Computed values

| Crystal | Case | Method | Remark | Result |
|---|---|---|---|---|
| Mo + Te system (two neutral atoms in free space) | lowest-energy electronic solution found, vs. two non-interacting atoms | scalar-relativistic MP2 | not checked against measurements | interaction potential at an internuclear distance of 1.4 Å 50.90 eV; interaction potential at an internuclear distance of 1.5 Å 33.33 eV; interaction potential at an internuclear distance of 1.6 Å 20.69 eV; interaction potential at an internuclear distance of 1.8 Å 6.676 eV; interaction potential at an internuclear distance of 2 Å 0.831 eV; interaction potential at an internuclear distance of 2.2 Å -1.410 eV |
| Sr + Sb system (two neutral atoms in free space) | lowest-energy electronic solution found, vs. two non-interacting atoms | scalar-relativistic PBE0 | not checked against measurements | interaction potential at an internuclear distance of 2.2 Å 2.148 eV; interaction potential at an internuclear distance of 2.4 Å 0.447 eV; interaction potential at an internuclear distance of 2.6 Å -0.537 eV; interaction potential at an internuclear distance of 2.8 Å -0.995 eV |
| K + Br system (two neutral atoms in free space) | lowest-energy electronic solution found, vs. two non-interacting atoms | scalar-relativistic PBE0 | not checked against measurements | interaction potential at an internuclear distance of 0.2 Å 12074.6 eV; interaction potential at an internuclear distance of 0.25 Å 7371.4 eV; interaction potential at an internuclear distance of 0.3 Å 4798.8 eV; interaction potential at an internuclear distance of 0.35 Å 3309.7 eV; interaction potential at an internuclear distance of 0.4 Å 2386.4 eV; interaction potential at an internuclear distance of 0.45 Å 1725.6 eV |
| an isolated pair of neutral Fe and W atoms | lowest electronic state found, relative to the separate atoms | scalar-relativistic PBE0 | not checked against measurements; lacks spin-orbit coupling, which matters here | interaction potential at an internuclear distance of 1 Å 124.6 eV; interaction potential at an internuclear distance of 1.1 Å 72.36 eV; interaction potential at an internuclear distance of 1.2 Å 41.28 eV; interaction potential at an internuclear distance of 1.3 Å 22.86 eV; interaction potential at an internuclear distance of 1.4 Å 12.22 eV; interaction potential at an internuclear distance of 1.5 Å 6.206 eV |
| Ne + Pb system (two neutral atoms in free space) | lowest-energy electronic solution found, vs. two non-interacting atoms | scalar-relativistic MP2 | not checked against measurements | interaction potential at an internuclear distance of 0.8 Å 261.7 eV |
| K + I system (two neutral atoms in free space) | lowest-energy electronic solution found, vs. two non-interacting atoms | scalar-relativistic PBE0 | not checked against measurements | interaction potential at an internuclear distance of 0.25 Å 10354.9 eV; interaction potential at an internuclear distance of 0.3 Å 6791.2 eV; interaction potential at an internuclear distance of 0.35 Å 4582.0 eV; interaction potential at an internuclear distance of 0.4 Å 3222.3 eV; interaction potential at an internuclear distance of 0.45 Å 2349.0 eV; interaction potential at an internuclear distance of 0.5 Å 1765.6 eV |
| K + Pb system (two neutral atoms in free space) | lowest-energy electronic solution found, vs. two non-interacting atoms | scalar-relativistic PBE0 | not checked against measurements; lacks spin-orbit coupling, which matters here | interaction potential at an internuclear distance of 2.8 Å -0.898 eV |
| Ga + Xe system (two neutral atoms in free space) | lowest-energy electronic solution found, vs. two non-interacting atoms | scalar-relativistic MP2 | not checked against measurements | interaction potential at an internuclear distance of 1.3 Å 57.14 eV; interaction potential at an internuclear distance of 1.4 Å 39.76 eV; interaction potential at an internuclear distance of 1.5 Å 27.88 eV; interaction potential at an internuclear distance of 1.6 Å 19.66 eV; interaction potential at an internuclear distance of 1.8 Å 9.924 eV; interaction potential at an internuclear distance of 2 Å 5.103 eV |
| an isolated pair of neutral Lu and Ir atoms | lowest electronic state found, relative to the separate atoms | scalar-relativistic MP2 | not checked against measurements; lacks spin-orbit coupling, which matters here; less sure, as one determinant describes the pair poorly; far from CCSD(T), as second order isn't enough | interaction potential at an internuclear distance of 1.5 Å 15.34 eV |
| Fe + Y system (two neutral atoms in free space) | lowest-energy electronic solution found, vs. two non-interacting atoms | scalar-relativistic MP2 | not checked against measurements; less sure, as one determinant describes the pair poorly | interaction potential at an internuclear distance of 2 Å 1.252 eV |
| Sc + Ir system (two neutral atoms in free space) | lowest-energy electronic solution found, vs. two non-interacting atoms | scalar-relativistic LDA | not checked against measurements; lacks spin-orbit coupling, which matters here | interaction potential at an internuclear distance of 1 Å 129.3 eV; interaction potential at an internuclear distance of 1.1 Å 75.51 eV; interaction potential at an internuclear distance of 1.2 Å 42.38 eV; interaction potential at an internuclear distance of 1.3 Å 21.73 eV; interaction potential at an internuclear distance of 1.4 Å 8.966 eV; interaction potential at an internuclear distance of 1.5 Å 1.224 eV |
| an isolated pair of neutral Cd and Cs atoms | lowest electronic state found, relative to the separate atoms | scalar-relativistic CCSD(T) | not checked against measurements | interaction potential at an internuclear distance of 2.8 Å 1.195 eV; interaction potential at an internuclear distance of 3 Å 0.697 eV; interaction potential at an internuclear distance of 3.25 Å 0.327 eV; interaction potential at an internuclear distance of 3.5 Å 0.128 eV; interaction potential at an internuclear distance of 3.75 Å 0.027 eV |
| O + Sb system (two neutral atoms in free space) | lowest-energy electronic solution found, vs. two non-interacting atoms | scalar-relativistic CCSD(T) | not checked against measurements | interaction potential at an internuclear distance of 0.5 Å 836.4 eV; interaction potential at an internuclear distance of 0.6 Å 470.7 eV; interaction potential at an internuclear distance of 0.7 Å 278.2 eV; interaction potential at an internuclear distance of 0.8 Å 172.0 eV; interaction potential at an internuclear distance of 0.9 Å 109.3 eV; interaction potential at an internuclear distance of 1 Å 68.45 eV |
| Cl + Pt system (two neutral atoms in free space) | lowest-energy electronic solution found, vs. two non-interacting atoms | scalar-relativistic r2SCAN | not checked against measurements | interaction potential at an internuclear distance of 0.7 Å 602.0 eV; interaction potential at an internuclear distance of 0.8 Å 360.5 eV; interaction potential at an internuclear distance of 0.9 Å 217.5 eV |
| S + Se system (two neutral atoms in free space) | lowest-energy electronic solution found, vs. two non-interacting atoms | scalar-relativistic MP2 | not checked against measurements | interaction potential at an internuclear distance of 1.5 Å 5.446 eV; interaction potential at an internuclear distance of 1.6 Å 1.147 eV; interaction potential at an internuclear distance of 1.8 Å -2.930 eV; interaction potential at an internuclear distance of 2 Å -3.919 eV |
| Cr + Ta system (two neutral atoms in free space) | lowest-energy electronic solution found, vs. two non-interacting atoms | scalar-relativistic PBE0 | not checked against measurements | interaction potential at an internuclear distance of 0.3 Å 9694.3 eV; interaction potential at an internuclear distance of 0.35 Å 6448.2 eV; interaction potential at an internuclear distance of 0.4 Å 4377.3 eV; interaction potential at an internuclear distance of 0.45 Å 3039.9 eV; interaction potential at an internuclear distance of 0.5 Å 2167.1 eV; interaction potential at an internuclear distance of 0.6 Å 1169.5 eV |
| Ru + Xe system (two neutral atoms in free space) | lowest-energy electronic solution found, vs. two non-interacting atoms | scalar-relativistic LDA | not checked against measurements | interaction potential at an internuclear distance of 2.4 Å -0.369 eV; interaction potential at an internuclear distance of 2.6 Å -0.351 eV; interaction potential at an internuclear distance of 2.8 Å -0.228 eV; interaction potential at an internuclear distance of 3 Å -0.251 eV; interaction potential at an internuclear distance of 3.25 Å -0.219 eV |
| Sr + Ba system (two neutral atoms in free space) | lowest-energy electronic solution found, vs. two non-interacting atoms | scalar-relativistic CCSD(T) | not checked against measurements | interaction potential at an internuclear distance of 0.8 Å 631.8 eV; interaction potential at an internuclear distance of 0.9 Å 411.5 eV; interaction potential at an internuclear distance of 1 Å 281.0 eV; interaction potential at an internuclear distance of 1.1 Å 196.7 eV; interaction potential at an internuclear distance of 1.2 Å 138.8 eV; interaction potential at an internuclear distance of 1.3 Å 99.63 eV |
| an isolated pair of neutral Ag and La atoms | lowest electronic state found, relative to the separate atoms | scalar-relativistic CCSD(T) | not checked against measurements; less sure, as one determinant describes the pair poorly | interaction potential at an internuclear distance of 1.5 Å 30.46 eV; interaction potential at an internuclear distance of 1.6 Å 19.98 eV; interaction potential at an internuclear distance of 1.8 Å 8.431 eV |
| Nb + Cd system (two neutral atoms in free space) | lowest-energy electronic solution found, vs. two non-interacting atoms | scalar-relativistic Hartree-Fock | not checked against measurements | interaction potential at an internuclear distance of 2.2 Å 3.055 eV; interaction potential at an internuclear distance of 2.4 Å 1.460 eV; interaction potential at an internuclear distance of 2.6 Å 0.658 eV; interaction potential at an internuclear distance of 2.8 Å 0.269 eV |
| Br + Pb system (two neutral atoms in free space) | lowest-energy electronic solution found, vs. two non-interacting atoms | scalar-relativistic CCSD(T) | not checked against measurements; lacks spin-orbit coupling, which matters here | interaction potential at an internuclear distance of 1.8 Å 7.103 eV; interaction potential at an internuclear distance of 2 Å 0.935 eV; interaction potential at an internuclear distance of 2.2 Å -1.861 eV; interaction potential at an internuclear distance of 2.4 Å -2.974 eV |
| an isolated pair of neutral B and V atoms | lowest electronic state found, relative to the separate atoms | scalar-relativistic MP2 | not checked against measurements | interaction potential at an internuclear distance of 0.1 Å 8465.9 eV; interaction potential at an internuclear distance of 0.125 Å 5946.4 eV; interaction potential at an internuclear distance of 0.15 Å 4387.2 eV; interaction potential at an internuclear distance of 0.2 Å 2588.4 eV; interaction potential at an internuclear distance of 0.25 Å 1622.1 eV; interaction potential at an internuclear distance of 0.3 Å 1065.8 eV |
| Ni + Lu system (two neutral atoms in free space) | lowest-energy electronic solution found, vs. two non-interacting atoms | scalar-relativistic ωB97M-V | not checked against measurements | interaction potential at an internuclear distance of 0.7 Å 688.1 eV; interaction potential at an internuclear distance of 0.8 Å 380.3 eV; interaction potential at an internuclear distance of 0.9 Å 217.8 eV; interaction potential at an internuclear distance of 1 Å 128.4 eV; interaction potential at an internuclear distance of 1.1 Å 76.60 eV; interaction potential at an internuclear distance of 1.2 Å 45.51 eV |
| As + Os system (two neutral atoms in free space) | lowest-energy electronic solution found, vs. two non-interacting atoms | scalar-relativistic MP2 | not checked against measurements; lacks spin-orbit coupling, which matters here | interaction potential at an internuclear distance of 1 Å 193.8 eV; interaction potential at an internuclear distance of 1.1 Å 121.5 eV; interaction potential at an internuclear distance of 1.2 Å 75.51 eV; interaction potential at an internuclear distance of 1.3 Å 46.67 eV; interaction potential at an internuclear distance of 1.4 Å 27.99 eV; interaction potential at an internuclear distance of 1.5 Å 15.43 eV |